First-principles data

When zinc monosulfide (P6422) is calculated with DFT-PBEsol, the theoretical density is 4.660 g cm⁻³, the average nearest-neighbor distance ⟨dNN⟩ is 2.356 Å, the a-axis lattice constant is 3.743 Å, the unit-cell edge length c is 8.586 Å and the closest interatomic contact involving zinc is 2.356 Å. Experiment gives ZnS (phase not stated) a density of 4.06 g/cm³ (298 K).